First-principles data

| Formula | Symmetry | Case | Theory | Remark | Result |
|---|---|---|---|---|---|
| half-Heusler YNiSb | - | Sb-site Ge, Δμ at the growth limit of lowest defect ΔHf | r²SCAN with HSE06 band edges | - | formation energy with Fermi level in mid gap 0.33 eV |
| InVO4-V | - | (1 1 -1) facet, top layer 2 O, then O, from the bulk band edges | DFT (r2SCAN) | - | ionization energy 7.52 eV |
| Bi4V2O11 | P-1 | interstitial H | hybrid DFT (HSE06) | - | transition level above valence band (+1/0) 1.91 eV; transition level below conduction band (+1/0) 1.39 eV |
| GeNTe | C2/m | (1 1 -1) facet, top layer Te, then Ge, from the bulk band edges | r²SCAN+rVV10 | - | electron affinity 4.03 eV |
| InNb2O6 | C2/m | (2 0 1) facet, top layer O, then O and InNb2O2 | DFT (r2SCAN) | - | tensile surface stress averaged over directions 1.6 N/m |
| PbSnTe2 | R3m | (10-14) facet, top layer Te, then Sn, from the bulk band edges | r²SCAN+rVV10 | - | electron affinity 4.62 eV |
| La3CuSiSe7 | P63 | antisite La on the Cu sublattice | r²SCAN+rVV10 with HSE06 band edges | further charges may be stable | unpaired electrons (charge +2) 0.00; unpaired electrons (charge +1) 1 |
| Cs3Pr2PmS6 | C2/m | Cs on Pr's site | r²SCAN+rVV10 with HSE06 band edges | further charges may be stable; 4f levels left out | transition level above valence band (-1/-2) 1.10 eV; transition level below conduction band (-1/-2) 1.90 eV |
| cubic InP | F-43m | In-site Ti, Δμ at the growth limit of lowest defect ΔHf | r²SCAN+rVV10 with HSE06 band edges | - | formation energy with Fermi level at valence band top (charge +1) 1.01 eV; formation energy with Fermi level at valence band top (charge 0) 1.89 eV; formation energy with Fermi level at valence band top (charge -1) 3.38 eV |
| CdZn4Te4Se | Imm2 | Zn-site vanadium, Wyckoff position 4d (0, 0.4, 0.03) | r²SCAN+rVV10 with HSE06 band edges | - | zero phonon line (electron capture at charge +1) 1.17 eV; relaxation energy (electron capture at charge +1) 0.24 eV; mean phonon energy (electron capture at charge +1) 18 meV; lower bound on the Huang Rhys factor (electron capture at charge +1) 13.5; classical barrier to nonradiative capture (electron capture at charge +1) 0.88 eV; emission peak if radiative (electron capture at charge +1) 0.92 eV |
| elpasolite Cs2NaBiF6 | Fm-3m | (1 1 0) facet, top layer half a layer of F, then Cs2NaBiF2 | DFT (r2SCAN) | - | outer atoms move out from slab middle (F) -0.16 Å |
| monoclinic HfO2 | P21/c | S on O's site next to interstitial H | PBE0 | S_O–H_i(+5) may not be converged; a level of S_O–H_i may be missing | binding energy (positive if they attract) (S_O(+4) + H_i(+1) → S_O–H_i(+5)) -0.52 eV |
| Cr0.75Fe2.25C | Pnma | random alloy | DFT (r2SCAN) | - | mean sizes of spin moments in atomic spheres (Fe) 2.40 μB; mean sizes of spin moments in atomic spheres (Cr) 1.15 μB; mean sizes of spin moments in atomic spheres (C) 0.07 μB |
| Pb3GeO5 | P21 | Pb vacancy, site 2a at 0.01 0 0.02, in the growth that favours it most | r²SCAN with HSE06 band edges | further charges may be stable | formation energy with Fermi level at valence band top (charge +2) 0.99 eV; formation energy with Fermi level at valence band top (charge +1) 2.06 eV; formation energy with Fermi level at valence band top (charge 0) 2.76 eV; formation energy with Fermi level at valence band top (charge -1) 3.64 eV; formation energy with Fermi level at valence band top (charge -2) 4.54 eV |
| Ag2CdSiTe4 | I-42m | Te on Cd's site | hybrid DFT (HSE06) | further charges may be stable | transition level above valence band (0/-2) 1.01 eV; transition level below conduction band (0/-2) 0.10 eV |
| BaAl2O(BO3)2 | R32 | Ba vacancy | hybrid DFT (HSE06) | further charges may be stable | transition level above valence band (-1/-2) 1.30 eV; transition level below conduction band (-1/-2) 5.09 eV |